## orthorhombic Cd4MgHgSe4Te2 (Pmm2, no. 25), 1/1 superlattice
PBEsol+D3 results
average volume per atom: 29 Å³/atom

## orthorhombic GdErB3C2 (Pmmm, no. 47), 2/2 superlattice
SevenNet-0 (machine-learned potential) results
average volume per atom: 12 Å³/atom

## tetragonal dialuminum tritelluride (I41md, no. 109)
MS1 results
average volume per atom: 37 Å³/atom

## orthorhombic scandium aluminum telluride ScAlTe3 (Pmm2, no. 25), 2/2 superlattice
HSE06 results
average volume per atom: 39 Å³/atom